Computed values

Compound & System & Method & Mean B–host bond length ⟨d⟩ at a site in the outermost atomic layer [Å] & Mean distance from B in the second atomic layer to its bonded host neighbours [Å] & ⟨d(B–host)⟩ for B in atomic layer 3 [Å] & Mean length of the B atom's bonds to the host (in the fourth atomic layer) [Å] & Average bond length between a B atom in the sixth atomic layer and its host neighbors [Å] & Mean length of the B atom's bonds to the host (in the top atomic layer, without that site's H) [Å] \\
\hline
H-terminated Ge(110) & neutral B atom on Ge's site, surface supercell of 1.36 nm² & r2SCAN+rVV10 & 2.10 & 2.12 & 2.14 & 2.14 & 2.15 & 2.06 \\